First-principles data

Mg2BrCl3 (Cm) by PBE+D3(BJ) (remark: doubtful) -> orientationally averaged effective hole mass (harmonic average) 1.110 m_e
tetragonal Al2AsP (P-4m2), neutral aluminum on the arsenic site (Al_As), 32-atom cell, from the pure elements by PBEsol+D3(BJ) (remark: doubtful: it includes the strain energy of another functional's geometry) -> defect formation enthalpy ΔHf 3.87 eV
cubic Ba2ZrTaO6 (Fm-3m) by DFT (PBE) -> calculated band gap Eg 0.00 eV
tetragonal Li6VBr4Cl4 (I4/mmm) by DFT-LDA -> magnetic moment per atom 0.20 Bohr magnetons per atom
monoclinic HfSnO4 (P21/m), (010) surface, 6.9 Å film by HSE06@PBE -> calculated band gap Eg 4.44 eV
WSSe, neutral tungsten vacancy defect (Vac_W) in a sheet, 36-atom cell by DFT (PBE) -> thickness between the outermost atoms 3.291 Å, average nearest-neighbor outward relaxation at the defect site 0.033 Å, greatest distance moved by any host atom 0.116 Å
C49-titanium disilicide, (001) surface, 3.6 Å film by PET-MAD-S 1.6 (machine-learned potential) -> surface formation energy 1.76 J m-2
CsPbBr3 (I4/mcm) by DFT (PBE) -> unit-cell edge length a 8.325 Å, unit-cell edge length c 12.15 Å
trigonal InBP2 (P3m1), neutral phosphorus vacancy defect (Vac_P) (4-fold site), 36-atom cell by r2SCAN meta-GGA -> mean density of states in a window of roughly ±0.4 eV centred on EF 0.112 states/eV per atom
monoclinic Tl3AsSeS2 (Cm) by MACE-MPA-0 (machine-learned potential) -> volume 30.1 Å³ per atom
tetragonal InGaAl2N4 (I-4), (100) surface, 4.6 Å film by SevenNet-l3i5 (machine-learned potential) -> surface formation energy 1.95 J m-2
orthorhombic KAuS (Cmcm), bismuth at the sulfur position (Bi_S), 1 in 8 by r2SCAN+rVV10 -> net magnetic moment of the simulation cell (spin only) 1 μ_B, largest local magnetic moment (spin contribution) 0.201 μ_B
In2AlP2Sb (Imm2), (010) surface, 4.3 Å film by r2SCAN+D4 (remark: doubtful: it includes the strain energy of another functional's geometry) -> surface formation energy 0.62 J m-2
orthorhombic ZrTiH2 (Pmmm) by r2SCAN meta-GGA -> mean density of states in a window of roughly ±0.4 eV centred on EF 0.543 states/eV per atom
trigonal MgBe2As2 (P-3m1), neutral beryllium on the magnesium site (Be_Mg), 45-atom cell by HSE06@PBE -> calculated widest DOS gap near the Fermi level EF 0.950 eV, calculated occupied-unoccupied gap 0.950 eV
hexagonal tantalum mononitride (P63/mmc), neutral nitrogen vacancy defect (Vac_N), 36-atom cell by r2SCAN meta-GGA -> mean density of states in a window of roughly ±0.4 eV centred on EF 0.191 states/eV per atom